Calculated properties

## HfSn2Te3S2Se, sheet
PBE results
remark: doubtful: it includes the strain energy of another functional's geometry
mixing energy relative to isostructural HfSn$_{2}$S$_{5}$Se and HfSn$_{2}$Te$_{5}$Se sheets: -19.77 meV atom⁻¹

## HfSn$_{2}$TeS$_{4}$Se, 2D form
PBE results
remark: doubtful: it includes the strain energy of another functional's geometry
mixing energy relative to isostructural HfSn$_{2}$S$_{5}$Se and HfSn$_{2}$Te$_{5}$Se sheets: 3.556 meV atom⁻¹

## HfSn2Te4SSe, sheet
r2SCAN results
remark: doubtful: it includes the strain energy of another functional's geometry
mixing energy relative to isostructural HfSn$_{2}$S$_{5}$Se and HfSn$_{2}$Te$_{5}$Se sheets: 35.73 meV atom⁻¹